DFT results

Crystal & Symmetry & System & Theory & Work function φ [eV] \\
\hline
(0001) GaCo3 surface & P63/mmc & 8.1 Å thin film & r²SCAN & 4.87 \\
(11-20) TiHfSbP surface & P63mc & 7.5 Å thin film & GGA-PBE & 4.19 \\
Ti2STe2Se & - & sheet & DFT-LDA & 5.25 \\
(110) NiPd2Co surface & Pmmm & 4.3 Å thin film & DFT-LDA & 5.41 \\